Simulation summary

Within LDA, Ga₆YCa₂ (P6/mmm, hexagonal) (remark: doubtful) is found to have a density of states within about 0.2 eV of the Fermi level of 0.480 states/eV per atom.
Within HSE06, a (110) slab of InTlF₃ (C2/m, monoclinic) (4.2 Å thick film) is found to have an ionization energy of 7.03 eV.
A (100) slab of CoTe₂ (C2/m, monoclinic) (9.6 Å thick film) was studied in SevenNet-0 (machine-learned potential), where its surface energy equals 0.39 J/m2.
A Sn-for-Tl substitution in TlAuS₂ (P4/mbm, tetragonal) (1 out of 8) was studied in LDA (remark: doubtful: it includes the strain energy of another functional's geometry), where its substitution energy equals 0.28 eV.
A (100) slab of MoV₁₀ (C2/m, monoclinic) (10.6 Å thick film) was studied in PBEsol, where its work function equals 3.73 eV.
Within HSE06, a (112̄0) slab of SrLi₂Se₂ (P3̄m1, trigonal) (10.7 Å thick film) is found to have an ionization energy of 5.37 eV.
Sn substituting for Ni in SrLaNiO4 (I4mm) (1 in 5) was studied in PBEsol+DMFT, where its largest lasting moment of a d shell in the paramagnet equals 1.047 μB and its largest instantaneous moment of a d shell equals 1.484 μB.
Within LDA, the (110) surface of HfNbMn2 (P4/mmm) (4.3 Å film) is found to have a net magnetic moment of 0.58 μB/atom.
Nb2MoW5 (Immm) was studied in HSE06, where its volume equals 16.2 Å³/atom.
BaSrAl4S8 (C222) was studied in HSE06 (remark: doubtful: it includes the strain energy of another functional's geometry), where its energy of mixing from BaAl2S4 and SrAl2S4 in the Cccm structure equals 1.191 meV/atom.
A neutral V-on-Ag antisite in KAg2VO4 (I-42m) (32-atom cell, from the pure elements) was studied in r2SCAN+rVV10, where its formation energy equals -1.51 eV.
A Cu-for-Sc substitution in rocksalt ScS (Fm3̄m, cubic) (1 out of 16) was studied in PBEsol, where its density of states within about 0.4 eV of the Fermi level equals 0.483 states/eV per atom.
Within r2SCAN+D3(BJ), an O-for-N substitution (next to 3 Ca and 3 Zr) in TaZr₃Ca₄N₈ (R3̄m, rhombohedral) (1 out of 16) is found to have a density of states within about 0.4 eV of the Fermi level of 0.166 states/eV per atom.
Within r2SCAN, a neutral Ni vacancy defect (site 3 of 3) in CuNi₃ (I4/mmm, tetragonal) (32-atom supercell) is found to have a density of states within about 0.4 eV of the Fermi level of 1.078 states/eV per atom, a spin polarisation near the Fermi level of -68.01 %, a net spin moment of the cell of 14.01 μB and a largest spin moment on one atom of 0.716 μB.
hexagonal HoH₃O₃ was studied in HLE17, where its largest spin moment on one atom equals 3.667 μB.
A (112̄0) slab of InZnMg (P6̄m2, hexagonal) (13.9 Å thick film) was studied in PBEsol, where its density of states within about 0.2 eV of the Fermi level equals 0.400 states/eV per atom.
Tl substituting for Pb in Pb2FeNbO6 (I4/mmm) (1 in 6) was studied in PBEsol (remark: not the ground state), where its density of states within about 0.4 eV of the Fermi level equals 0.246 states/eV per atom, its spin polarisation near the Fermi level equals -15.80 % and its largest spin moment on one atom equals 3.789 μB.
Within mTASK, AlCuNiZr (F4̄3m, cubic) is found to have a density of states within about 0.2 eV of the Fermi level of 0.380 states/eV per atom and a mean Fermi velocity of 4.346 10⁵ m/s.
A slab model of the (110) surface of AlGaGe (ca. 11 Å thick, in the ordered crystal's own setting, outermost Al sites occupied by Mg) was studied in PBEsol, where its density of states within about 0.2 eV of the Fermi level equals 0.388 states/eV per atom.
Within r2SCAN, an Au-for-Ca substitution in K2NiF4-type Ca₂SiO₄ (1 out of 10) is found to have a substitution energy of 8.90 eV.
Ag₄TiSc (P4/mmm, tetragonal) was studied in r2SCAN, where its formation energy equals -0.13 eV/atom.
Zn₃CdMg₂S₆ (P31m, trigonal) was studied in HSE06, where its computed band gap equals 3.43 eV.
Ru substituting for Cu in Cu2HgSiS4 (Pmn21) (1 in 8) was studied in r2SCAN+rVV10, where its net spin moment of the cell equals 3 μB and its largest spin moment on one atom equals 1.875 μB.
Within vdW-DF2, Mn₂ClI₅ (Amm2, orthorhombic) is found to have a net magnetic moment of 1.00 μB/atom.